[r²SCAN+rVV10] Sb₁₉Ge₁₄Te₃₆S₃₁ glass (remark: a learned potential made the glass): density ρ = 4.669 g/cm3, Young's modulus = 19.4 GPa, average number of nearest neighbors per atom = 2.56, average distance between bonded atoms = 2.569 angstrom, formation energy per atom = -0.104 eV/atom
[r²SCAN+rVV10] 77HfO₂–15ZrO₂–8SiO₂ glass (mol%) (remark: a learned potential made the glass): density ρ = 8.271 g/cm3, Young's modulus = 139 GPa, mean cation coordination number = 6.25, average distance between bonded atoms = 2.084 angstrom, formation energy per atom = -3.65 eV/atom
[r²SCAN with HSE06's shift] amorphous Si62Na31Zr7 oxide (remark: a learned potential made the glass): calculated Tauc gap = 6.12 eV, index of refraction at 633 nm = 1.530
[a learned potential] 71.1MgO–11.1Al₂O₃–17.8SiO₂ glass (mol%): density ρ = 2.851 g/cm3, atom density = 85.07 atoms/nm³, mean cation coordination number = 4.573
[r²SCAN with HSE06's shift] HfO₂ glass (remark: a learned potential made the glass): calculated Tauc gap = 5.35 eV, index of refraction at 633 nm = 2.107
[r²SCAN with HSE06's shift] 55ZrO₂–45TiO₂ glass (mol%) (remark: a learned potential made the glass): calculated Tauc gap = 4.19 eV, index of refraction at 633 nm = 2.295
[r²SCAN+rVV10] 89HfO₂–11SrO glass (mol%) (remark: a learned potential made the glass): density ρ = 8.701 g/cm3, Young's modulus = 134 GPa, mean cation coordination number = 6.34, average distance between bonded atoms = 2.167 angstrom, formation energy per atom = -3.70 eV/atom
[r²SCAN with HSE06's shift] Si₂₀Ge₁₆Te₆₄ glass (remark: a learned potential made the glass): index of refraction at 1550 nm = 3.594